Calculated properties

H-covered Si(110), reaction SnCl4(g) + H* → SnCl3* + HCl(g) (exchange with a surface group; the two bonds swap partners) at a surface Si atom, 1.25 nm² cell by transition-state theory on rev-vdW-DF2//r2SCAN+rVV10 (remark: not checked against measurements) => log k (base 10, s⁻¹) referenced to the adsorbed state, T = 800 °C 5.4
amorphous SiO2 with 4.1 OH per nm², etch step (*O)2SiF2 + HCl(g) + H2O(g) → (*O)SiClF2 + *OH + H2O(g) (HCl breaking the Si-O back bond, with H2O as the proton's relay; once the site has reacted with 1 HF), at a site where one Si atom starts bonded to F at 1.57, F at 1.58, O at 1.59, O at 1.61 Å, 1.45 nm² cell by transition-state theory on ωB97M-V//r2SCAN+rVV10 with a CCSD(T) cluster correction (remark: r2SCAN+rVV10 missed its lab check on barriers; one patch of a glass that a learned potential made; one site of one small amorphous model; the products lie above the transition state; the surface is metastable, as it has a lower form) => common logarithm of the elementary-step rate constant in s⁻¹ at 25 °C, referenced to the adsorbed state -6.6, common logarithm of the elementary-step rate constant in s⁻¹ at 250 °C, referenced to the adsorbed state 1.1, common logarithm of the elementary-step rate constant in s⁻¹ at 600 °C, referenced to the adsorbed state 5.1
otherwise chlorine-terminated Si(001)-2×1 surface, reaction Br* + H* → HBr(g) (recombinative desorption) at the two atoms of one dimer (Ge-Br and Ge-H), cell area 2.36 nm² by transition-state theory on r2SCAN+rVV10 (remark: this method missed its lab check on barriers; the products lie above the transition state) => decimal log of the per-second rate constant for surmounting the reaction barrier at 400 °C 0.3, decimal log of the per-second rate constant for surmounting the reaction barrier at 600 °C 3.3, decimal log of the per-second rate constant for surmounting the reaction barrier at 800 °C 5.2, decimal log of the per-second rate constant for surmounting the reaction barrier at 1000 °C 6.5